TiVN (space group P3m1), neutral point defect Va$_{Ti}$, 27-atom simulation cell by r2SCAN → average nearest-neighbor outward relaxation at the defect site 0.088 Å, maximum host-atom displacement 0.090 Å